ordered Hg0.5Cd0.5Te (110) surface [#122] | r²SCAN+rVV10 | surface energy per unit area 0.31 J m⁻²
KBeSb [P4/nmm] | r²SCAN+rVV10 | B0 30 GPa
Ga2Hg3S6 [#5] | DFT-r2SCAN | hydrogenic donor ionization energy ED 11.4 meV | aB* of a hydrogen-like donor 40.9 Å | effective static dielectric constant seen by a point charge 15.5
CaNd2Os3Si9 [I4mm], (102) surface | DFT-r2SCAN | surface energy per unit area 1.47 J m⁻²
BaGeN2 [I-42d] | HSE06+D3 | calculated energy gap 3.72 eV
Pt4Cu4Be8H [P4/mmm], no spin | DFT-r2SCAN | formation enthalpy -0.38 eV atom⁻¹
PdO2 [#60] | DFT-r2SCAN | ρ_calc 7.33 g/cc | cohesive energy 3.69 eV atom⁻¹; vs experiment: PdO2 (rutile, P42/mnm): density 7.44 g/cm³ (powder, pycnometric)
Ir2OsMo2N [#156] | DFT-r2SCAN | formation enthalpy -0.29 eV atom⁻¹